DFT results

Q: What does r2SCAN give for a (100)-oriented surface of ordered PbSe₀.₅Te₀.₅ (space group #129) (8.9 Å film)?
A: The γ_surf is 0.24 J/m².

Task: estimate the PBEsol result for a (001)-oriented surface of Pd₈CuGe₂ (space group #71) (11.5 Å film).
Answer: γ_surf 1.65 J/m²

Q: What does r2SCAN give for a (010)-oriented surface of Cd₄HgS₃Te₂ (space group #8) (4.3 Å film)?
A: The γ_surf is 0.26 J/m².

Task: estimate the PET-MAD-S 1.6 (machine-learned potential) result for a (11-20)-oriented surface of LuPtP (space group #187) (4.1 Å film).
Answer: γ_surf 1.54 J/m²

Task: estimate the r2SCAN result for a (110)-oriented surface of CrMnCoSi (space group #216) (4.0 Å film).
Answer: γ_surf 1.49 J/m²

Q: What does HSE03 give for a (100)-oriented surface of Ag₄Al₃ (space group #71) (4.6 Å film) (remark: doubtful: it includes the strain energy of another functional's geometry)?
A: The γ_surf is 1.02 J/m².

Task: estimate the SevenNet-l3i5 (machine-learned potential) result for a (110)-oriented surface of Rb₂AgNiF₆ (space group #225) (8.9 Å film).
Answer: γ_surf 0.47 J/m²

Q: What does LDA give for a (010)-oriented surface of CoAl₂Si₂ (space group #12) (5.5 Å film) (remark: doubtful: it includes the strain energy of another functional's geometry)?
A: The γ_surf is 1.61 J/m².

Q: What does WC give for a (100)-oriented surface of Ti₂PtSi₂ (space group #127) (9.3 Å film) (remark: doubtful: it includes the strain energy of another functional's geometry)?
A: The γ_surf is 2.31 J/m².

Task: estimate the PBEsol result for a (110)-oriented surface of RuB (space group #109) (9.0 Å film).
Answer: γ_surf 3.05 J/m²

Task: estimate the MACE-MPA-0 (machine-learned potential) result for a (10-10)-oriented surface of Zr₂Ni₄GaSb (space group #164) (7.1 Å film).
Answer: γ_surf 1.90 J/m²

Task: estimate the HSE12s result for a (110)-oriented surface of ordered Ta₀.₂₅Nb₀.₇₅Ru (space group #123) (6.4 Å film) (remark: doubtful: it includes the strain energy of another functional's geometry).
Answer: γ_surf 2.63 J/m²

Task: estimate the PET-OMat-S (machine-learned potential) result for a (110)-oriented surface of La₂YNi (space group #99) (4.9 Å film).
Answer: γ_surf 0.59 J/m²

Q: What does SCAN+rVV10 give for a (110)-oriented surface of ordered GeS₀.₅Te₀.₅ (space group #11) (16.4 Å film) (remark: doubtful: it includes the strain energy of another functional's geometry)?
A: The γ_surf is 0.40 J/m².

Q: What does HSE06 give for the (001) surface of TaRu2 (space group I41/amd) (6.0 Å film) (remark: doubtful: it includes the strain energy of another functional's geometry)?
A: The γ_surf is 2.93 J/m².

Q: What does SG4 give for a (11-20)-oriented surface of PtNi₃Al₆ (space group #156) (6.1 Å film) (remark: doubtful: it includes the strain energy of another functional's geometry)?
A: The γ_surf is 1.87 J/m².

Task: estimate the PET-OMat-S (machine-learned potential) result for a (0001)-oriented surface of Ba₂NiF₆ (space group #164) (9.0 Å film).
Answer: γ_surf 0.37 J/m²

Q: What does vdW-DF3-opt2 give for a (100)-oriented surface of CaScSe₂ (space group #129) (4.0 Å film) (remark: doubtful: it includes the strain energy of another functional's geometry)?
A: The γ_surf is 0.90 J/m².

Q: What does r2SCAN give for a (100)-oriented surface of YCuBC (space group #129) (7.1 Å film)?
A: The γ_surf is 2.08 J/m².

Q: What does PBEsol give for a (100)-oriented surface of CdZn₂S₃ (space group #44) (7.7 Å film)?
A: The γ_surf is 0.47 J/m².

Task: estimate the HSE06 result for a (10-10)-oriented surface of Ru₃CuAl₂ (space group #164) (3.6 Å film) (remark: doubtful: it includes the strain energy of another functional's geometry).
Answer: γ_surf 2.50 J/m²

Q: What does PBEsol give for the (001) surface of Sr2Ga3 (space group Cmcm) (10.8 Å film)?
A: The γ_surf is 0.91 J/m².

Q: What does PBEsol give for the (10-11) surface of Ba2SeH2 (space group P-3m1) (17.3 Å film)?
A: The γ_surf is 0.69 J/m².

Task: estimate the HSE06 result for a (110)-oriented surface of TiPt (space group #123) (5.9 Å film) (remark: doubtful: it includes the strain energy of another functional's geometry).
Answer: γ_surf 2.34 J/m²